DFT results

When Nb3S (niobium sulfide) [C2] is calculated with r2SCAN, the unit cell dimension a is 11.43 Å, the b is 10.34 Å and the lattice parameter c is 4.874 Å. We ran vdW-DF2 on Y2Fe3Al intermetallic [P63/mmc] (remark: doubtful: it includes the strain energy of another functional's geometry) and found that its formation energy per atom is -0.24 eV atom⁻¹. We ran HSE06 on In4Bi3Sb (indium bismuth antimonide) [I4mm] (remark: doubtful: it includes the strain energy of another functional's geometry) and found that its formation energy per atom is -0.01 eV atom⁻¹. When the (001) face of LiUN2 (lithium uranium nitride) [I41/amd] (11.0 Å slab) is calculated with HSE06 (remark: doubtful: it includes the strain energy of another functional's geometry), the E_surf is 0.77 J/m^2. When Mg2STe [R3m] is calculated with HSE06, the computed minimum direct band gap is 2.329 eV. We ran r2SCAN+SOC on La2CuGa4Al3 intermetallic [C222] and found that its density of electronic states g(E) within roughly 0.4 eV on either side of the Fermi level is 0.277 states/eV per atom. We ran HSE06 on the (10-11) surface of hcp Al [P63/mmc] (15.3 Å film) and found that its density of electronic states g(E) within roughly 0.2 eV on either side of the Fermi level is 0.389 states/eV per atom. When the Zn_Pd defect (12-fold site) in Pd5InGe (palladium indium germanide) [P4/mmm] (1-in-20 replacement) is calculated with r2SCAN, the unit cell dimension a is 4.037 Å, the lattice parameter c is 6.907 Å, the average distance from the dopant site to its 12 nearest neighbors is 2.823 Å and the volumetric strain based on volume per atom is -0.145 %. We ran PBEsol on a (001) film of Co2PtNi2 (about 8 Å thick ({110} on the underlying tetragonal axes), with Fe for the outermost Co) and found that its density of electronic states g(E) within roughly 0.2 eV on either side of the Fermi level is 0.965 states/eV per atom, its spin polarization around the Fermi energy is -59.94 % and its maximum local spin moment is 3.150 μB. When IrCo9 intermetallic [P-6m2] is calculated with optB88-vdW (remark: doubtful: it includes the strain energy of another functional's geometry), the formation energy per atom is 0.06 eV atom⁻¹. We ran MACE-MPA-0+D3(BJ) (machine-learned potential) on Ta substituting for Zr (site 3 of 3) in HfZr3S6Se2 [P2/m] (1 in 6) and found that its substitutional energy is 1.60 eV. When Ce2PtRh5B2 (cerium platinum rhodium boride) [I4/mmm] is calculated with SevenNet-0 (machine-learned potential), the K0 is 190 GPa. When Mg3ZnCd2Se3Te3 [Cm] is calculated with PBEsol (remark: doubtful), the direction-averaged optical dielectric constant is 6.672 and the long-wavelength index of refraction (isotropic average) is 2.583. When Ca3FeO4 (calcium iron oxide) [Pm-3m] is calculated with PBEsol, the net spin moment is 0.50 μB/atom. We ran LDA on a neutral Cd-on-P antisite (next to 1 Ag, 3 Cd and 3 La) in LaAgCdP2 [P3m1] (30-atom cell, from the pure elements) (remark: doubtful: it includes the strain energy of another functional's geometry) and found that its formation energy E_f is 2.34 eV. When PbRuO3 (lead ruthenium oxide) [P21/m] is calculated with r2SCAN (remark: doubtful), the harmonic mean of the directional hole effective masses is 0.830 mₑ. We ran r2SCAN+SOC on the Mg_Ag defect in PtAgCu5Al intermetallic [R3m] (1-in-4 replacement) (remark: doubtful: it includes the strain energy of another functional's geometry) and found that its substitutional energy is -1.12 eV. We ran PBEsol on the (110) face of Ir3Rh2 intermetallic [I4/mmm] (5.7 Å slab) and found that its work function is 5.33 eV. We ran HSE06 on the (001) surface of SrZn [Pnma] (6.2 Å film) and found that its work function is 2.71 eV. When the (101) face of ScMn2Ga4 intermetallic [I4/mmm] (4.0 Å slab) is calculated with r2SCAN, the net spin moment is 1.13 μB/atom. When a freestanding sheet of VOBr2 [Immm] (1 monolayer) is calculated with rVV10, the computed bandgap energy is 0.00 eV. We ran HSE06 on Ta4Pt4Al3In intermetallic [P-43m] and found that its harmonic mean of the directional hole effective masses is 0.250 mₑ, its polycrystalline shear modulus in the Voigt-Reuss-Hill approximation is 89.34 GPa, its VRH Young's modulus is 231.6 GPa, its formation energy referenced to the F-43m phases of TaPtAl and TaPtIn is 4.968 meV per atom, its VRH Poisson's ratio is 0.296 and its longitudinal sound speed in the polycrystalline material is 4.946 km s⁻¹. We ran r2SCAN on the (100) face of LaAuAl intermetallic [Imm2] (4.6 Å slab) and found that its work function is 3.37 eV. We ran r2SCAN+rVV10 on the Pb_Bi defect in LaBiAl2O6 (lanthanum bismuth aluminum oxide) [R3] (1-in-4 replacement) and found that its net μ_spin per cell is 1 μB and its maximum local spin moment is 0.180 μB.